| Formula | Symmetry | Functional | E_form [eV per atom] |
|---|---|---|---|
| NaAg3SeS | P-6m2 | r²SCAN | -0.44 |
| monoclinic Ti(SeO3)2 | #4 | r2SCAN+rVV10 | -1.67 |
| rhombohedral Mg2V3O5 | #160 | r2SCAN+U | -2.49 |
| cubic SrGd2Se4 | #227 | r²SCAN | -2.15 |